Calculated properties

1. CaAg2F8 (P4/mcc): r2SCAN number of electrons in occupied 4d states per Ag atom 8.9, VBM-referenced center of mass of the occupied Ag 4d partial DOS -2.96 eV, number of electrons in occupied 2p states per F atom 5.6, VBM-referenced center of mass of the occupied F 2p partial DOS -2.08 eV